Computed values

Within rev-vdW-DF2//r2SCAN+rVV10, the reaction [C4H9S]* + MoCl5 → Cl* + [C4H9S]MoCl4 at a full inhibitor layer of butanethiol (bound by BuSH → C4H9S* + ½ H2; 5.9 per nm²) on clean (100) facet of Cu (1.01 nm² cell) (remark: not checked against measurements; includes a rearrangement of the surface; other bonds change too) is found to have a reaction energy to the adsorbed products, relative to the separated reactants of -0.24 eV.